Calculated properties

NiAuSi2 (space group #164) by r2SCAN → electrons per atom (filled shells, Ni 3d) 8.9, band centre from the Fermi level (filled shells, Ni 3d) -3.07 eV, electrons per atom (filled shells, Au 5d) 9.5, band centre from the Fermi level (filled shells, Au 5d) -5.41 eV, electrons per atom (filled shells, Si 3p) 2.9, band centre from the Fermi level (filled shells, Si 3p) -4.28 eV
YCo4In (space group #216) by r2SCAN → electrons per atom (filled shells, In 5p) 2.6, band centre from the Fermi level (filled shells, In 5p) -3.22 eV
VMoB (space group Pnma) by r2SCAN → electrons per atom (filled shells, V 3d) 3.9, band centre from the Fermi level (filled shells, V 3d) -2.28 eV, electrons per atom (filled shells, Mo 4d) 5.2, band centre from the Fermi level (filled shells, Mo 4d) -3.00 eV, electrons per atom (filled shells, B 2p) 2.6, band centre from the Fermi level (filled shells, B 2p) -3.58 eV
LaAg4Zn8 (space group #139) by r2SCAN → electrons per atom (filled shells, La 5d) 3.0, band centre from the Fermi level (filled shells, La 5d) -1.89 eV, electrons per atom (filled shells, La 4f) 0.1, band centre from the Fermi level (filled shells, La 4f) -1.95 eV, electrons per atom (filled shells, Ag 4d) 9.8, band centre from the Fermi level (filled shells, Ag 4d) -5.33 eV